Simulation summary

DFT (r2SCAN) run on Ti3MoAl8 (Cm) finished: mean distance from the Mo site to its 12 nearest neighbours = 2.808 Å
DFT (PBEsol) run on MoNiCu5 (Cm) finished: mean distance from the Mo site to its 12 nearest neighbours = 2.609 Å
DFT (r2SCAN) run on Mo2WRu4Co (C2/m) finished: mean distance from the Mo site to its 12 nearest neighbours = 2.704 Å
DFT (PBEsol) run on Mo₂Fe₃Ni₄ (C2/m) finished: mean distance from the Mo site to its 12 nearest neighbours = 2.533 Å